Calculated properties

The (110) surface of MgNi2Al in Fm-3m (6.2 Å film) was studied in r²SCAN, where its average distance from each atom to its closest neighbor equals 2.463 Å, its extent of the slab's atomic coordinates along the surface normal equals 4.802 Å and its minimum atomic pair distance r_min equals 2.380 Å.